DFT results

When AlN (aluminum nitride) [R3m] (under uniaxial strain of +1.6% in the [0001] direction, other dimensions fixed) is calculated with PBEsol+D3(BJ), the strain energy is 3.476 meV atom⁻¹ and the uniaxial stress σ (positive in tension) is 6.670 GPa. We ran PET-OMat-S (machine-learned potential) on rock-salt barium telluride (under biaxial strain of +3% in the (110) plane) and found that its strain energy is 12.25 meV atom⁻¹ and its direction-averaged in-plane stress σ_ip (positive for tension) is 1.419 GPa. We ran DFT-r2SCAN on In₂Al₂N₃P [Cm] (under uniaxial strain of +1.5% in the [001] direction, other dimensions fixed) and found that its strain energy is 2.310 meV atom⁻¹ and its uniaxial stress σ (positive in tension) is 3.191 GPa. We ran PET-OMat-S (machine-learned potential) on Ba2BiNbO6 [R-3] (+2% biaxial strain in the (0001) plane) and found that its strain energy is 8.534 meV atom⁻¹ and its direction-averaged in-plane stress σ_ip (positive for tension) is 4.149 GPa. We ran PET-OMat-S (machine-learned potential) on NbCoSi [F4̄3m] (+1.5% axial strain in the [111] direction) and found that its strain energy is 2.507 meV atom⁻¹ and its uniaxial stress σ (positive in tension) is 3.542 GPa. When ordered In₂Se₂.₅S₀.₅ [Cm] (+1.2% axial strain in the [010] direction) is calculated with rVV10, the strain energy is 0.858 meV atom⁻¹ and the uniaxial stress σ (positive in tension) is 0.845 GPa. We ran DFT-PBEsol on ordered Sn₀.₅Ge₀.₅ [Imm2] (shear strain of +1.12% between the [010] and [100] directions) and found that its strain energy is 0.266 meV atom⁻¹ and its tangential stress is 0.266 GPa. When Mg₂CuAlSe₄ [I4̄2m] (under biaxial strain of +3% in the (100) plane) is calculated with SOGGA, the strain energy is 6.655 meV atom⁻¹ and the direction-averaged in-plane stress σ_ip (positive for tension) is 1.498 GPa. When Ta₃P₅ [Cmcm] (under biaxial strain of -1.5% in the (010) plane) is calculated with PET-MAD-S 1.6 (machine-learned potential), the strain energy is 3.617 meV atom⁻¹ and the direction-averaged in-plane stress σ_ip (positive for tension) is -1.688 GPa. We ran SevenNet-l3i5 (machine-learned potential) on Ni2AgCuIn2 [P3m1] (-3% biaxial strain in the (11-20) plane, other dimensions held) and found that its strain energy is 22.42 meV atom⁻¹ and its direction-averaged in-plane stress σ_ip (positive for tension) is -8.303 GPa. We ran r²SCAN-L on LaHfNbO₆ [P3̄1c] (under biaxial strain of +1% in the (0001) plane, other dimensions fixed) and found that its strain energy is 3.088 meV atom⁻¹ and its direction-averaged in-plane stress σ_ip (positive for tension) is 3.936 GPa. We ran CHGNet 0.3.0 (machine-learned potential) on AgAlSe₂ (silver aluminum selenide) [P3m1] (+1.5% axial strain in the [11̄00] direction) (remark: doubtful: this method may have relaxed the cell to another structure than the given one) and found that its strain energy is -20.99 meV atom⁻¹ and its uniaxial stress σ (positive in tension) is -1.442 GPa.